Crystal	Space group	Case	Theory	Remark	Result
MgZn4Te5	P3m1	interstitial C	r2SCAN+rVV10	with the framework broken	C binding energy (one added atom) -4.64 eV
Zr3SiO8	I-42m	C at an interstitial site	r2SCAN	with the framework broken	C binding energy (one added atom) -7.17 eV
Ta4BTe8	Pbam	C at an interstitial site	r2SCAN+rVV10	with the framework broken	C binding energy (one added atom) -1.37 eV
Zr3Cu3O	Fd-3m	C at an interstitial site	r2SCAN	-	C binding energy (one added atom) 1.47 eV; ΔV on adding one C atom 6.9 Å^3; net spin moment change of the simulation cell after inserting one carbon atom 0.00 Bohr magnetons
thortveitite-type Sc2Ge2O7	C2/m	interstitial C	r2SCAN	with the framework broken	C binding energy (one added atom) -4.41 eV
Pd5B	P21/c	interstitial C	r2SCAN	-	C binding energy (one added atom) -1.62 eV; ΔV on adding one C atom 8.3 Å^3; net spin moment change of the simulation cell after inserting one carbon atom 0.00 Bohr magnetons
YB4	P4/mbm	C at an interstitial site	r2SCAN	-	C binding energy (one added atom) -3.12 eV; ΔV on adding one C atom 6.4 Å^3; net spin moment change of the simulation cell after inserting one carbon atom 0.00 Bohr magnetons
Pd3Te4	C2/m	interstitial C	r2SCAN	-	C binding energy (one added atom) -4.04 eV; ΔV on adding one C atom 20.2 Å^3; net spin moment change of the simulation cell after inserting one carbon atom 0.00 Bohr magnetons
Pt2Au	P-3m1	C at an interstitial site	revTPSS	in a cell of 12 atoms	C binding energy (one added atom) -1.46 eV; ΔV on adding one C atom 8.6 Å^3
NiGe2	Cmce	C at an interstitial site	r2SCAN	-	C binding energy (one added atom) -3.07 eV; ΔV on adding one C atom 11.6 Å^3; net spin moment change of the simulation cell after inserting one carbon atom 0.00 Bohr magnetons
Gd3Y5O12	P1	C at an interstitial site	r2SCAN	with one O atom pushed out of its site	C binding energy (one added atom) -4.91 eV; ΔV on adding one C atom 8.7 Å^3
Lu2ZrO5	Cmcm	C at an interstitial site	r2SCAN	-	C binding energy (one added atom) -4.95 eV; ΔV on adding one C atom 5.4 Å^3; net spin moment change of the simulation cell after inserting one carbon atom 0.00 Bohr magnetons